Computed values

Interstitial As in α-Si3N4 (P31c) was studied in r²SCAN with HSE06 band edges (remark: further charges may be stable), where its no. of unpaired electrons for defect charge +3 equals 0.00, its no. of unpaired electrons for defect charge +2 equals 1, its no. of unpaired electrons for defect charge +1 equals 0.00, its no. of unpaired electrons for defect charge 0 equals 1, its no. of unpaired electrons for defect charge -1 equals 0.00 and its no. of unpaired electrons for defect charge -2 equals 1.
Within r²SCAN with HSE06 band edges, an indium vacancy in InN is found to have a no. of unpaired electrons for defect charge +3 of 0.00, a no. of unpaired electrons for defect charge +2 of 1 and a no. of unpaired electrons for defect charge +1 of 0.00.
Si on V's site in zircon-type ScVO4 (I41/amd) was studied in r²SCAN with HSE06 band edges (remark: further charges may be stable), where its no. of unpaired electrons for defect charge 0 equals 1 and its no. of unpaired electrons for defect charge -1 equals 0.00.
A lithium dopant on a tin site in SnPO3F (P21/c) was studied in r²SCAN+rVV10 with HSE06 band edges (remark: further charges may be stable), where its no. of unpaired electrons for defect charge 0 equals 1 and its no. of unpaired electrons for defect charge -1 equals 0.00.
A tin dopant on an indium site in pyrochlore In2Ge2O7 was studied in r²SCAN with HSE06 band edges (remark: further charges may be stable), where its no. of unpaired electrons for defect charge +1 equals 0.00 and its no. of unpaired electrons for defect charge 0 equals 1.
Within r²SCAN+rVV10 with HSE06 band edges, a gallium vacancy in Ga4Sb3As (P-43m) (remark: further charges may be stable) is found to have a no. of unpaired electrons for defect charge -1 of 0.00 and a no. of unpaired electrons for defect charge -2 of 1.
A nitrogen vacancy in Mg2InPN4 (Pmn21) (Wyckoff site 4b, x = 0.21, y = 0.82, z = 0.1) was studied in r²SCAN with HSE06 band edges, where its no. of unpaired electrons for defect charge +3 equals 0.00, its no. of unpaired electrons for defect charge +2 equals 1, its no. of unpaired electrons for defect charge +1 equals 0.00, its no. of unpaired electrons for defect charge 0 equals 1 and its no. of unpaired electrons for defect charge -1 equals 0.00.
An aluminum dopant on a magnesium site in Mg2SeS (P3m1) (1b position, fractional coordinates 1/3, 2/3, 0.48) was studied in r²SCAN with HSE06 band edges (remark: further charges may be stable), where its no. of unpaired electrons for defect charge +1 equals 0.00 and its no. of unpaired electrons for defect charge 0 equals 1.
V vacancy in Sr2V2O7 (C2/m) was studied in r²SCAN with HSE06 band edges, where its no. of unpaired electrons for defect charge +1 equals 0.00, its no. of unpaired electrons for defect charge 0 equals 1, its no. of unpaired electrons for defect charge -1 equals 2, its no. of unpaired electrons for defect charge -2 equals 1, its no. of unpaired electrons for defect charge -3 equals 0.00 and its no. of unpaired electrons for defect charge -5 equals 0.00.
A chlorine dopant on an oxygen site in wolframite-type ScNbO4 (4g site at (0.24, 0.11, 0.59)) was studied in r²SCAN with HSE06 band edges, where its no. of unpaired electrons for defect charge +1 equals 0.00, its no. of unpaired electrons for defect charge 0 equals 1 and its no. of unpaired electrons for defect charge -1 equals 0.00.
A magnesium dopant on an aluminum site in Ag2Al2SeS3 (C2) was studied in r²SCAN with HSE06 band edges, where its no. of unpaired electrons for defect charge 0 equals 1 and its no. of unpaired electrons for defect charge -1 equals 0.00.
A calcium dopant on an yttrium site in Y2(CN2)3 (C2/m) was studied in r²SCAN with HSE06 band edges (remark: further charges may be stable), where its no. of unpaired electrons for defect charge 0 equals 1 and its no. of unpaired electrons for defect charge -1 equals 0.00.